Simulation summary

Cd3Mg2SeTe4 (No. 160) / PBEsol / V/N: 32.6 Å³ per atom
Nb2Mn (I4/mmm) / HSE06 / Debye temperature (elastic): 458.7 K
Mo4NbTaW2 (No. 123) / PET-MAD-S 1.6 (machine-learned potential) (remark: without LO-TO splitting) / highest Γ-point phonon frequency: 243 cm-1
As2Ga3InSb2 (No. 38), at p = 6 GPa / optB88-vdW / computed Eg: 0.00 eV
AlGaIn4N4Sb2 (No. 1) / rev-vdW-DF2 (remark: doubtful: it includes the strain energy of another functional's geometry) / formation energy per atom: -0.07 eV per atom
AlNiW2 (No. 25), cell parameters taken from W2IrNi / HSE06 / electronic density of states near the Fermi level (within about 0.2 eV): 0.669 states/eV per atom / ⟨vF⟩: 3.037 10⁵ m/s
BiK3O9Ta2 (No. 164) / PBEsol / lowest zone-center optical phonon frequency (negative if imaginary): 130.3 cm-1 / ⟨ε∞⟩: 5.537 / orientationally averaged refractive index in the long-wavelength limit: 2.353
AgCsMgS2 (No. 67) / TASK (remark: doubtful) / electron effective mass: 0.52 m_0
Ge2S2SeSn (No. 156) / r2SCAN (remark: doubtful: it relaxed to a cell whose proportions differ from the given one's by over 8%) / Debye temperature (elastic): 213.7 K
Ge2O6Zr (No. 162), +4.5% [11-20]/[0001] shear strain / r2SCAN / average nearest-neighbor distance: 1.901 Å / minimum first-shell distance around Zr: 2.076 Å / largest Zr–ligand distance in the first coordination shell: 2.155 Å
Ge2S2SnTe (No. 156) / OFR2 / formation energy per atom: -0.21 eV per atom
CsLiRbSb (No. 11) / r2SCAN+rVV10 (remark: doubtful) / mh* (harmonic average over directions): 2.054 m_0
rhombohedral lanthanum ferrite (No. 167), uniaxially strained by -3% along [0001] / PBEsol / magnetic moment: 0.57 Bohr magnetons per atom [lab value: unstrained LaFeO3 (orthorhombic perovskite, Pnma): saturation moment per atom = 0.0088 μB (single crystal, in a saturating field, weak ferromagnetic moment of canted antiferromagnet)]
AsHf2Zr2 (No. 164) / SevenNet-l3i5 (machine-learned potential) (remark: without LO-TO splitting) / highest Γ-point phonon frequency: 227 cm-1
As2F2O6Ti (No. 164), cell parameters taken from HfAs2O6F2 / DD-RSH-CAM / computed Eg^dir: 6.283 eV
Hf2In3Mg6Zr (No. 12), at p = 2 GPa / r2SCAN+rVV10 / electronic density of states near the Fermi level (within about 0.4 eV): 0.402 states/eV per atom